[r2SCAN] GeSiC2 [P-6m2] (remark: doubtful: it includes the strain energy of another functional's geometry): E_f = 0.53 eV atom⁻¹